Computed values

1. O vacancy near the HfO2/Ga-terminated GaAs(001) interface, 2.3 Å into the amorphous HfO2 from interface 2, the lower cation-terminated (001) face of GaAs against HfO2, at a site bonded to 3 Hf: HSE06 (remark: one site in one model; one charge is only metastable; the defect moves or rebonds away from this site; a charge may be bound only by the small cell; this method missed its lab check; includes rebonding) vertical charge transition level above the GaAs VBM (charge 0 → +1) 0.35 eV, 1D configuration coordinate offset ΔQ, charge states +1/0 22.0 amu^½ Å
2. a P vacancy near the interface of pseudomorphic In0.5Ga0.5P on GaAs(001), 0.7 Å into the In0.5Ga0.5P from interface 1, at a site bonded to 3 Ga + 1 In: HSE06 (remark: one site in one model; this method missed its lab check) vertical charge transition level above the GaAs VBM (charge +1 → 0) 1.13 eV, E_relax after vertical transition (+1 → 0) 0.48 eV, vertical charge transition level above the GaAs VBM (charge 0 → +1) 0.25 eV, E_relax after vertical transition (0 → +1) 0.40 eV, 1D configuration coordinate offset ΔQ, charge states +1/0 7.1 amu^½ Å